Computed values

- TiSi2O6 [C222], cell parameters taken from Si2GeO6: r2SCAN meta-GGA mean nearest-neighbour distance 1.613 Å, mean Ti-site bond distance (CN = 4) 1.778 Å
- ZnCo3C [Pm-3m], on the lattice of MgCo3C: DFT (PBE) mean nearest-neighbour distance 2.042 Å, mean Zn-site bond distance (CN = 12) 2.667 Å
- Ba2ZrTiO6 [P4/mmm], +1.6% uniaxial strain along [001], other dimensions held: DFT (PBE) mean nearest-neighbour distance 2.213 Å, shortest bond length from Ba to its first coordination sphere 2.911 Å, longest center-to-vertex distance in the Ba coordination polyhedron 2.949 Å
- Mg2GeZn2O5 [R3m], cell parameters taken from Mg2CdZn2O5: DFT (PBE) mean nearest-neighbour distance 2.020 Å, mean Ge-site bond distance (CN = 4) 2.224 Å
- Si5C4Ge [Cm], [100], [010] shear strain component = +2.25%: DFT (PBE) mean nearest-neighbour distance 1.854 Å, shortest bond length from C to its first coordination sphere 1.591 Å, longest center-to-vertex distance in the C coordination polyhedron 2.021 Å
- LaLuO3 [P3m1], +1.5% uniaxial strain along [11-20], other dimensions held: DFT (PBEsol) mean nearest-neighbour distance 2.260 Å, shortest bond length from La to its first coordination sphere 2.334 Å, longest center-to-vertex distance in the La coordination polyhedron 2.629 Å
- WS2 [P42/mnm], on the lattice of SnS2: DFT (PBEsol) mean nearest-neighbour distance 2.514 Å, mean W-site bond distance (CN = 6) 2.555 Å
- La2PdAuSi4 [Amm2], cell parameters taken from La2PdCoSi4: DFT (PBEsol) mean nearest-neighbour distance 2.590 Å, mean Au-site bond distance (CN = 6) 2.509 Å
- Cd2GaNbO6 [P4/mmm], cell parameters taken from Pb2GaNbO6: DFT (PBE) mean nearest-neighbour distance 2.117 Å, mean Cd-site bond distance (CN = 12) 2.864 Å
- GaTaCGe [P3m1], cell parameters taken from GaVCGe: DFT (PBEsol) mean nearest-neighbour distance 2.107 Å, average distance from the Ta site to the atoms in its nearest-neighbour shell 2.463 Å
- GaAl2BP4 [Pm], +2% biaxial strain parallel to (001), zero out-of-plane strain: DFT (PBE) mean nearest-neighbour distance 2.225 Å, shortest bond length from P to its first coordination sphere 2.019 Å, longest center-to-vertex distance in the P coordination polyhedron 2.475 Å
- SnCd4S4Se [R3m], cell parameters taken from SnGe4S4Se: rev-vdW-DF2 mean nearest-neighbour distance 2.764 Å
- Ta3Ge4Si2 [C2], [010], [001] shear strain component = +2.25%: r2SCAN meta-GGA mean nearest-neighbour distance 2.604 Å, shortest bond length from Ge to its first coordination sphere 2.602 Å, longest center-to-vertex distance in the Ge coordination polyhedron 3.402 Å
- scandium phosphide [Fm-3m], cell parameters taken from PrP: DFT (PBE) mean nearest-neighbour distance 2.929 Å, mean Sc-site bond distance (CN = 6) 2.929 Å
- Sn4STe7, two-dimensional structure: DFT (PBE) mean nearest-neighbour distance 2.895 Å, vertical height h between the lowest and highest atoms 9.699 Å, unit-cell parameter a 4.111 Å, b-axis lattice constant 7.143 Å, mean Sn-site bond distance (CN = 8) 3.224 Å
- copper(I) chloride, two-dimensional structure: DFT (PBEsol) mean nearest-neighbour distance 2.347 Å, vertical height h between the lowest and highest atoms 3.345 Å, unit-cell parameter a 3.713 Å, mean Cl-site bond distance (CN = 4) 2.358 Å
- Cu2NiTi3S8 [R-3m], +1.6% biaxial strain parallel to (0001), zero out-of-plane strain: DFT (PBE) mean nearest-neighbour distance 2.339 Å, shortest bond length from Ti to its first coordination sphere 2.452 Å, longest center-to-vertex distance in the Ti coordination polyhedron 2.474 Å
- zinc indium sulfide [Fd-3m], cell parameters taken from NiIn2S4: DFT (PBEsol) mean nearest-neighbour distance 2.374 Å, mean Zn-site bond distance (CN = 4) 2.298 Å
- OsSnO [Pmn21], +2.4% biaxial strain parallel to (001), zero out-of-plane strain: DFT (PBEsol) mean nearest-neighbour distance 2.134 Å, shortest bond length from O to its first coordination sphere 2.071 Å, longest center-to-vertex distance in the O coordination polyhedron 2.260 Å
- Mo2S3Se, two-dimensional structure, biaxial in-plane strain ε = -2.4%: r2SCAN meta-GGA mean nearest-neighbour distance 2.408 Å, vertical height h between the lowest and highest atoms 3.312 Å, shortest bond length from Se to its first coordination sphere 2.513 Å, longest center-to-vertex distance in the Se coordination polyhedron 2.516 Å
- CrOBr, sheet, -3% biaxial strain in its plane: DFT (PBEsol) mean nearest-neighbour distance 2.092 Å, vertical height h between the lowest and highest atoms 5.451 Å, shortest bond length from Br to its first coordination sphere 2.441 Å, longest center-to-vertex distance in the Br coordination polyhedron 2.441 Å
- cesium peroxide [Immm], +2% biaxial strain parallel to (100), zero out-of-plane strain: DFT (PBEsol) mean nearest-neighbour distance 2.211 Å, shortest bond length from Cs to its first coordination sphere 2.927 Å, longest center-to-vertex distance in the Cs coordination polyhedron 3.167 Å
- Ba2NbTiO6 [P4/mmm], [100], [001] shear strain component = +6.75%: DFT (PBEsol) mean nearest-neighbour distance 2.165 Å, shortest bond length from Ti to its first coordination sphere 2.008 Å, longest center-to-vertex distance in the Ti coordination polyhedron 2.018 Å
- Y3Ga2Al3N8 [Cm], cell parameters taken from Y3Sc2Al3N8: DFT (PBEsol) mean nearest-neighbour distance 2.124 Å, mean Ga-site bond distance (CN = 6) 2.236 Å